crystal & space group & system & method & remark & result \\
\hline
Rh & Fm-3m, #225 & gold replacing rhodium at the pure edge (1/2)⟨110⟩ dislocation, dislocation with b = 1/2⟨110⟩ lying along ⟨112⟩ in the (111) slip plane, defect–image distance 9.3 Å along the line & PBEsol & the same calculation in r2SCAN missed its lab check in other metals & defect–dislocation binding energy, positive for attraction 0.47 eV \\
Al & Fm-3m, #225 & substitutional Ru on the Al site at the 1/2⟨110⟩ 60° dislocation, dislocation with b = 1/2⟨110⟩ lying along ⟨110⟩ in the (111) slip plane, defect–image distance 8.5 Å along the line & RPBE on PBEsol geometries & the same calculation in r2SCAN missed its lab check & defect–dislocation binding energy, positive for attraction 0.24 eV \\
SiC & P6_3mc, #186 & substitutional Ti on the Si site at the Si-core 30° Shockley partial in the basal plane, 4H polytype, Burgers vector 1/3⟨1-100⟩, line along ⟨11-20⟩, glide plane (0001), core structure: glide set, with its core atoms paired along the line, one defect per 12.3 Å of line & r²SCAN & this method missed its lab check in Si & segregation energy to the dislocation for charge state 0, sign chosen so that positive means attraction 0.63 eV \\
W & Im-3m, #229 & nitrogen interstitial at an edge dislocation with Burgers vector b = 1/2⟨111⟩, dislocation with b = 1/2⟨111⟩ lying along ⟨112⟩ in the (110) slip plane, defect–image distance 7.7 Å along the line & RPBE on PBEsol geometries & the same calculation in r2SCAN missed its lab check & defect–dislocation binding energy, positive for attraction 2.10 eV \\